DFT results

| Formula | Symmetry | Method | Result | measured |
|---|---|---|---|---|
| C40 tantalum disilicide | P6₄22 | DFT-r2SCAN | mean CLTE (100 K) 3.3 ×10⁻⁶ K⁻¹; mean CLTE (200 K) 6.1 ×10⁻⁶ K⁻¹; mean CLTE (300 K) 7.2 ×10⁻⁶ K⁻¹; mean CLTE (400 K) 7.6 ×10⁻⁶ K⁻¹; mean CLTE (500 K) 7.8 ×10⁻⁶ K⁻¹; mean CLTE (700 K) 8.0 ×10⁻⁶ K⁻¹ | linear thermal expansion coefficient 9 10⁻⁶/K (hexagonal, 273 to 1273 K) |
| In₃Rh | P4₂/mnm | DFT-r2SCAN | mean CLTE (100 K) 6.9 ×10⁻⁶ K⁻¹; mean CLTE (200 K) 9.1 ×10⁻⁶ K⁻¹; mean CLTE (300 K) 9.7 ×10⁻⁶ K⁻¹; mean CLTE (400 K) 9.9 ×10⁻⁶ K⁻¹; mean CLTE (500 K) 10.0 ×10⁻⁶ K⁻¹; mean CLTE (700 K) 10.2 ×10⁻⁶ K⁻¹ | - |
| Hf₂ON₂ | I4/mmm | DFT-r2SCAN | mean CLTE (100 K) -0.6 ×10⁻⁶ K⁻¹; mean CLTE (200 K) 0.1 ×10⁻⁶ K⁻¹; mean CLTE (300 K) 0.9 ×10⁻⁶ K⁻¹; mean CLTE (400 K) 1.4 ×10⁻⁶ K⁻¹; mean CLTE (500 K) 1.7 ×10⁻⁶ K⁻¹; mean CLTE (700 K) 2.1 ×10⁻⁶ K⁻¹ | - |
| Cu₂AgPS₄ | Pmn2₁ | DFT-r2SCAN | mean CLTE (100 K) 7.3 ×10⁻⁶ K⁻¹; mean CLTE (200 K) 11.3 ×10⁻⁶ K⁻¹; mean CLTE (300 K) 12.8 ×10⁻⁶ K⁻¹; mean CLTE (400 K) 13.4 ×10⁻⁶ K⁻¹; mean CLTE (500 K) 13.7 ×10⁻⁶ K⁻¹; mean CLTE (700 K) 14.0 ×10⁻⁶ K⁻¹ | - |
| CdMgGe₂P₄ | I4̄ | DFT-r2SCAN | mean CLTE (100 K) 1.2 ×10⁻⁶ K⁻¹; mean CLTE (200 K) 4.1 ×10⁻⁶ K⁻¹; mean CLTE (300 K) 5.3 ×10⁻⁶ K⁻¹; mean CLTE (400 K) 5.8 ×10⁻⁶ K⁻¹; mean CLTE (500 K) 6.1 ×10⁻⁶ K⁻¹; mean CLTE (700 K) 6.3 ×10⁻⁶ K⁻¹ | - |
| Sn3GeO8 | Immm | DFT-r2SCAN | mean CLTE (100 K) 1.2 ×10⁻⁶ K⁻¹; mean CLTE (200 K) 3.1 ×10⁻⁶ K⁻¹; mean CLTE (300 K) 4.4 ×10⁻⁶ K⁻¹; mean CLTE (400 K) 5.2 ×10⁻⁶ K⁻¹; mean CLTE (500 K) 5.6 ×10⁻⁶ K⁻¹; mean CLTE (700 K) 6.1 ×10⁻⁶ K⁻¹ | - |
| Ba4Mn3O10 | Cmce | r2SCAN+U | mean CLTE (1000 K) 12.9 ×10⁻⁶ K⁻¹ | - |
| ZnMg₃O₄ | P4/mmm | DFT-r2SCAN | mean CLTE (100 K) 3.3 ×10⁻⁶ K⁻¹; mean CLTE (200 K) 8.7 ×10⁻⁶ K⁻¹; mean CLTE (300 K) 11.2 ×10⁻⁶ K⁻¹; mean CLTE (400 K) 12.4 ×10⁻⁶ K⁻¹; mean CLTE (500 K) 13.1 ×10⁻⁶ K⁻¹; mean CLTE (700 K) 13.6 ×10⁻⁶ K⁻¹ | - |